B3LYP gives Au18Al17PS36 (P-3m1) a theoretical band gap of 2.54 eV.

HSE06 gives orthorhombic perovskite PbZrO₃ (Pbam) a theoretical band gap of 3.85 eV.